Computed values

According to r2SCAN, interstitial H (charge -1; with two electrons trapped on metals) in amorphous InGaZnO4 with a low mass density of 5.53 g cm⁻³ (remark: not checked against measurements; a learned potential made the glass; without the cell's charged background, about 0.2 eV higher per unit of positive charge; with the core hole its sign may differ; some sites may ionize in a larger cell; some sites aren't minima in HSE06; most sites include a lasting rearrangement of the glass; most sites are probably less stable than at charge +1) has an O 1s core-level shift ΔEB in the initial-state approximation, averaged over O within 4 Å of the defect excluding hydroxyl groups and referenced to those atoms without the defect (mean value for 32 sites) of -0.09 eV, a lowest of 32 per-site averages of the initial-state O 1s XPS binding energy shift for non-hydroxyl oxygen within 4 Å of the defect, with respect to the same atoms in its absence of -0.35 eV and a highest of 32 per-site averages of the initial-state O 1s XPS binding energy shift for non-hydroxyl oxygen within 4 Å of the defect, with respect to the same atoms in its absence of 0.19 eV.